The etch step (*Si)SiF3 + HF(g) + HF(g) → *SiH + HF(g) + SiF4(g) (HF breaking the last Si-Si back bond, with a second HF as the proton's relay; once the site has reacted with 2 HF) on Si(110) with a monolayer of H (one on each outermost Si atom) (1.25 nm² cell) was studied in transition-state theory on HSE06-D3(BJ)//r2SCAN+rVV10 (remark: r2SCAN+rVV10 missed its lab check on barriers), where its log10 of the rate constant of crossing the barrier in s⁻¹ (from the adsorbed state, 25 °C) equals -18.3, its log10 of the rate constant of crossing the barrier in s⁻¹ (from the adsorbed state, 250 °C) equals -4.7 and its log10 of the rate constant of crossing the barrier in s⁻¹ (from the adsorbed state, 600 °C) equals 2.6.

The reaction Ge (second layer) + Si (top layer) → Ge (top layer) + Si (second layer) (direct exchange between the top two layers; the two bonded atoms swap places directly, with no adatom or vacancy to help) on chlorine-terminated Si(001)-2×1 surface, in-plane strain +1.5% (positive = tensile) (2.44 nm² cell) was studied in transition-state theory on r2SCAN+rVV10 (remark: not checked against measurements), where its log10 of the rate constant of crossing the barrier in s⁻¹ (400 °C) equals -12.5, its log10 of the rate constant of crossing the barrier in s⁻¹ (600 °C) equals -6.4, its log10 of the rate constant of crossing the barrier in s⁻¹ (800 °C) equals -2.7 and its log10 of the rate constant of crossing the barrier in s⁻¹ (1000 °C) equals -0.1.

Within transition-state theory on rev-vdW-DF2//r2SCAN+rVV10, the etch step *AuCl + *Cl → AuCl2(g) (the Au is an adatom, and takes Cl from the terrace) on Cl-covered Au(111) (0.9 Cl atoms per nm² on the terrace) (1.16 nm² cell) (remark: not checked against measurements; the products lie above the transition state; the saddle may be that of another motion) is found to have a log10 of the rate constant of crossing the barrier in s⁻¹ (25 °C) of 10.5, a log10 of the rate constant of crossing the barrier in s⁻¹ (250 °C) of 11.3 and a log10 of the rate constant of crossing the barrier in s⁻¹ (600 °C) of 11.8.

Within transition-state theory on ωB97M-V//r2SCAN+rVV10 with a CCSD(T) cluster correction, the reaction O-H* + O-SiH2I* → (O)2SiH2* + HI (later ligand exchange; following O-H* + SiH2I2 → O-SiH2I* + HI; the grafted Si is bonded to one O of the surface) on OH-terminated amorphous SiO2 (4.1 OH/nm²) (1.45 nm² cell) (remark: r2SCAN+rVV10 missed its lab check on barriers; one patch of a glass that a learned potential made) is found to have a log10 of the rate constant of crossing the barrier in s⁻¹ (100 °C) of -0.6, a log10 of the rate constant of crossing the barrier in s⁻¹ (200 °C) of 1.8, a log10 of the rate constant of crossing the barrier in s⁻¹ (300 °C) of 3.4 and a log10 of the rate constant of crossing the barrier in s⁻¹ (400 °C) of 4.5.

Within transition-state theory on rev-vdW-DF2//r2SCAN+rVV10, the reaction N-SiH3* + NH3 + NH3 → N-SiH2(NH2)* + H2 + NH3 (co-reactant's ligand exchange; following N-H* + SiH3(NiPr2) → N-SiH3* + HNiPr2; the grafted Si is bonded to one NH of the surface) on β-Si3N4(0001) with 6.0 NH2 and 6.0 NH per nm² (1.50 nm² cell) (remark: r2SCAN+rVV10 missed its lab check on barriers) is found to have a log10 of the rate constant of crossing the barrier in s⁻¹ (from the adsorbed state, 100 °C) of -5.3, a log10 of the rate constant of crossing the barrier in s⁻¹ (from the adsorbed state, 200 °C) of -2.4, a log10 of the rate constant of crossing the barrier in s⁻¹ (from the adsorbed state, 300 °C) of -0.4 and a log10 of the rate constant of crossing the barrier in s⁻¹ (from the adsorbed state, 400 °C) of 0.9.

The reaction C (second layer) + Ge (top layer) → C (top layer) + Ge (second layer) (direct exchange between the top two layers; the two bonded atoms swap places directly, with no adatom or vacancy to help) on Cl/Ge(001)-(2×1) (2.56 nm² cell) was studied in transition-state theory on RPBE//r2SCAN+rVV10 (remark: not checked against measurements), where its log10 of the rate constant of crossing the barrier in s⁻¹ (300 °C) equals -9.1, its log10 of the rate constant of crossing the barrier in s⁻¹ (400 °C) equals -5.8 and its log10 of the rate constant of crossing the barrier in s⁻¹ (500 °C) equals -3.3.

The reaction Si2H6(g) → Si2H5* + H* (dissociative adsorption) at the two atoms of one dimer (bare Si and bare Si) on clean silicon (001) 2×1 surface with one antimony atom in the nearest like top-layer site not bonded to the site (2.36 nm² cell) was studied in transition-state theory on HSE06-D3(BJ)//r2SCAN+rVV10 (remark: r2SCAN+rVV10 missed its lab check on barriers), where its log10 of the rate constant of crossing the barrier in s⁻¹ (from the adsorbed state, 1000 °C) equals 10.9.

Within transition-state theory on HSE06-D3(BJ)//r2SCAN+rVV10, the reaction O-H* + Ti(OiPr)4 → O-Ti(OiPr)3* + iPrOH (first ligand exchange) on hydroxylated TiO2 (anatase) (001), 4.7 terminal OH/nm^2 (1.28 nm² cell) (remark: r2SCAN+rVV10 missed its lab check on barriers; a barrierless path may exist; a lower path may exist; the products lie above the transition state) is found to have a log10 of the rate constant of crossing the barrier in s⁻¹ (from the adsorbed state, 100 °C) of 10.7, a log10 of the rate constant of crossing the barrier in s⁻¹ (from the adsorbed state, 200 °C) of 11.1, a log10 of the rate constant of crossing the barrier in s⁻¹ (from the adsorbed state, 300 °C) of 11.3 and a log10 of the rate constant of crossing the barrier in s⁻¹ (from the adsorbed state, 400 °C) of 11.5.

Within transition-state theory on r2SCAN+rVV10, the reaction O-H* + Al(OiPr)3 → O-Al(OiPr)2* + iPrOH (first ligand exchange) on hydroxylated α-Al2O3(0001) with 15.3 bridging OH/nm² (1.37 nm² cell) (remark: this method missed its lab check on barriers; the products lie above the transition state) is found to have a log10 of the rate constant of crossing the barrier in s⁻¹ (from the adsorbed state, 100 °C) of 9.3, a log10 of the rate constant of crossing the barrier in s⁻¹ (from the adsorbed state, 200 °C) of 10.0, a log10 of the rate constant of crossing the barrier in s⁻¹ (from the adsorbed state, 300 °C) of 10.5 and a log10 of the rate constant of crossing the barrier in s⁻¹ (from the adsorbed state, 400 °C) of 10.9.

The reaction O-H* + MoO2Cl2 → O-MoO2Cl* + HCl (first ligand exchange) on hydroxylated cubic bixbyite In2O3(111) with 3.4 bridging OH groups per nm² (1.78 nm² cell) was studied in transition-state theory on RPBE//r2SCAN+rVV10 (remark: r2SCAN+rVV10 missed its lab check on barriers; a more strongly bound state lies off this path; the products lie above the transition state), where its log10 of the rate constant of crossing the barrier in s⁻¹ (from the adsorbed state, 100 °C) equals 4.9, its log10 of the rate constant of crossing the barrier in s⁻¹ (from the adsorbed state, 200 °C) equals 6.6, its log10 of the rate constant of crossing the barrier in s⁻¹ (from the adsorbed state, 300 °C) equals 7.7 and its log10 of the rate constant of crossing the barrier in s⁻¹ (from the adsorbed state, 400 °C) equals 8.5.

Within transition-state theory on r2SCAN+rVV10, the etch step *WO2F + *F → WO2F2(g) (the W is an adatom, and takes F from the terrace) on F-covered W(110) (3.5 F atoms per nm² on the terrace) (1.13 nm² cell) (remark: not checked against measurements; other bonds change too; the products lie above the transition state; the saddle may be that of another motion) is found to have a log10 of the rate constant of crossing the barrier in s⁻¹ (25 °C) of 7.5, a log10 of the rate constant of crossing the barrier in s⁻¹ (250 °C) of 9.7 and a log10 of the rate constant of crossing the barrier in s⁻¹ (600 °C) of 10.9.

Within transition-state theory on r2SCAN+rVV10, the etch step *NbOF2 + *F → NbOF3(g) (the Nb is an adatom, and takes F from the terrace) on F-covered Nb(110) (0.8 F atoms per nm² on the terrace) (1.23 nm² cell) (remark: not checked against measurements; its electronic state is in doubt; the products lie above the transition state; the saddle may be that of another motion) is found to have a log10 of the rate constant of crossing the barrier in s⁻¹ (25 °C) of 3.3, a log10 of the rate constant of crossing the barrier in s⁻¹ (250 °C) of 7.4 and a log10 of the rate constant of crossing the barrier in s⁻¹ (600 °C) of 9.6.

Within transition-state theory on rev-vdW-DF2//r2SCAN+rVV10, the reaction Si2H5* → SiH* + SiH4(g) (elimination from an adsorbed fragment; the group's SiH3 leaves with one of its own H atoms) at two bonded surface atoms (Ge-Si2H5 and Ge-H) on Ge(110) surface with its remaining dangling bonds terminated by H (1.36 nm² cell) (remark: not checked against measurements; the products lie above the transition state) is found to have a log10 of the rate constant of crossing the barrier in s⁻¹ (300 °C) of -0.2, a log10 of the rate constant of crossing the barrier in s⁻¹ (400 °C) of 1.8 and a log10 of the rate constant of crossing the barrier in s⁻¹ (500 °C) of 3.3.

Within transition-state theory on RPBE//r2SCAN+rVV10, the etch step *RuCl + *Cl → RuCl2(g) (the Ru is an adatom, and takes Cl from the terrace) on Cl-covered Ru(0001) (4.0 Cl atoms per nm² on the terrace) (1.01 nm² cell) (remark: not checked against measurements; a higher saddle may lie on the way; the products lie above the transition state) is found to have a log10 of the rate constant of crossing the barrier in s⁻¹ (25 °C) of 4.5, a log10 of the rate constant of crossing the barrier in s⁻¹ (250 °C) of 7.9 and a log10 of the rate constant of crossing the barrier in s⁻¹ (600 °C) of 9.7.

Within transition-state theory on r2SCAN+rVV10, the reaction NH3(g) → NH2* + H* (dissociative adsorption; NH2 goes to the Si atom and H to the C atom) at an atom of a step's edge and a top atom bonded to it (bare C and bare Si) on otherwise H-covered 4H-SiC(0001) with bilayer steps (2.62 nm² cell) (remark: this method missed its lab check on barriers) is found to have a log10 of the rate constant of crossing the barrier in s⁻¹ (from the adsorbed state, 1100 °C) of 10.6, a log10 of the rate constant of crossing the barrier in s⁻¹ (from the adsorbed state, 1350 °C) of 11.0 and a log10 of the rate constant of crossing the barrier in s⁻¹ (from the adsorbed state, 1600 °C) of 11.2.